Calculated properties

When a Si_C center in a sheet of carbon (3.12% Si) is calculated with RPBE (remark: doubtful), the electron affinity is 4.2 eV.
We ran PBE on the (100) face of orthorhombic zinc germanium nitride (11.0 Å film) and found that its electron affinity is 4.5 eV.
When the (10-10) face of hexagonal gallium phosphide (6.7 Å film) is calculated with HSE06@PBE, the electron affinity is 3.5 eV. Experiment gives GaP (cubic, F-43m) an electron affinity of 3.8 eV.
When the (11-20) face of ordered Cd0.5Hg0.5Se0.5Te0.5 (space group No. 156) (6.8 Å film) is calculated with PBE, the electron affinity is 4.1 eV.